Calculated properties

Calculations on N replacing O next to Ca replacing Y in C-type yttrium sesquioxide (charge +2, spin 1, on the Y site with 6 O at a mean 2.28 Å, about C1 symmetry, nucleus: Y with 5 O at 2.13 to 2.28 Å and 1 N at 2.67 Å, 2.67 Å from the atom with the most spin) with HSE06 (remark: the isotropic part lacks core polarization) yield a ⁸⁹Y principal hyperfine coupling constant (smallest in magnitude) of -1.85 MHz, a ⁸⁹Y hyperfine A-tensor eigenvalue of second-largest magnitude of -1.92 MHz and a ⁸⁹Y hyperfine A-tensor eigenvalue of largest magnitude of -5.32 MHz.